First-principles data

Ge3O4Sn [P1], under biaxial strain of +2.25% in the (001) plane / TASK / calculated minimum vertical band gap: 2.495 eV
Al2N4ScY [P2/m], with the lattice vectors of ScInAl2N4 / HSE06 / calculated minimum vertical band gap: 1.699 eV